Q: What does r2SCAN give for an O atom (bonded to 2 In and 1 Ga; 3.13 Å from the defect) at an O vacancy (charge +2; the missing O was bonded to 1 In, 1 Ga and 1 Zn; nearest metals Zn at 2.2 Å, Ga at 2.5 Å, In at 2.7 Å, Ga at 3.2 Å and In at 3.4 Å) in non-crystalline InGaZnO4 formed by cooling at 3 kelvin per picosecond (remark: not checked against measurements; a learned potential made the glass; without the cell's charged background, about 0.2 eV higher per unit of positive charge; with the core hole its sign may differ)?
A: The initial-state chemical shift of the O 1s binding energy from its mean in the defect-free film is 0.53 eV and the O 1s binding energy shift without final-state effects, relative to the same atom in the absence of the defect is 0.62 eV.